Simulation summary

According to a mean-field microkinetic model on RPBE//rev-vdW-DF2 (worse than guessing on published processes), three-step thermal Ir ALD on Ir(100) (cyclopentadienyliridium dicarbonyl, then O2, then H2) (doses: 10 Pa for 2 s then 100 Pa for 10 s then 100 Pa for 10 s, with 5 s purges) (remark: this model missed its lab check; the precursor already loosens a ligand as it lands; the model has no sink for the precursor's carbon, so any that stays limits growth; etching; that may be false, as this functional puts deposition too far uphill; etching may be this functional's error) has a net areal density of Ir atoms added per cycle at 100 °C of -20000 atoms/nm², a net areal density of Ir atoms added per cycle at 200 °C of -1.2e+07 atoms/nm², a net areal density of Ir atoms added per cycle at 300 °C of -8.8e+06 atoms/nm² and a net areal density of Ir atoms added per cycle at 400 °C of -6.5e+06 atoms/nm².